Calculated properties

Task: estimate the r2SCAN meta-GGA result for Ag10InSn [C2/m] (remark: without LO-TO splitting).
Answer: highest zone-center phonon frequency 158 cm⁻¹

Task: estimate the DFT (PBEsol) result for AsBeCs [C2/m] (remark: without LO-TO splitting).
Answer: highest zone-center phonon frequency 630 cm⁻¹